Calculated properties

Within r2SCAN, rhombohedral Mn2AlCr3S8 in #166 is found to have a phonon mean free path at 50% cumulative lattice thermal conductivity at 300 K (BTE, r2SCAN) of 150.3 nm and a four-phonon scattering fraction for heat-carrying modes at 300 K from the Boltzmann transport equation with r2SCAN of 3.9 %.